r²SCAN, without spin-orbit coupling, over all directions run on Cd2Sn3O8 in P4332 finished: electron effective mass m* = 0.25 m0
HSE06 with spin-orbit coupling where it matters, over all directions run on TlSe-type InTlS2 in I4/mcm, no. 140 finished: electron effective mass m* = 0.40 m0